Calculated properties

DFT-r2SCAN run on TiAs in Fm-3m, no. 225 finished: bulk elastic modulus = 126 GPa
DFT-PBEsol run on BaCaTi2O6 in Fm-3m finished: Hill-averaged shear modulus GH = 115.1 GPa, E_Hill = 285.6 GPa, elastic stiffness coefficient c11 = 336.3 GPa, elastic stiffness coefficient c12 = 107.7 GPa, elastic stiffness coefficient c44 = 115.6 GPa